{"formula": "tetragonal Ge1 Li2 S4 Yb1", "sg": "#121", "xc": "r2SCAN+rVV10", "ρ_calc [g/cc]": 4.20, "ΔE vs. competing phases [meV atom⁻¹]": 55, "E_coh [eV atom⁻¹]": 4.10}
{"formula": "orthorhombic Bi1 F2 N1 O1 Po1", "sg": "#25", "xc": "r2SCAN", "volume per atom [Å3/atom]": 15.0}
{"formula": "rhombohedral Al1 As1 Cd2 S2", "sg": "#160", "xc": "r2SCAN+rVV10", "modulus of rigidity [GPa]": 11, "elastic modulus [GPa]": 31}
{"formula": "monoclinic Ga1 Ge1 Li1 N4 Si1(010)", "sg": "#7", "xc": "r2SCAN", "ionisation energy [eV]": 5.41}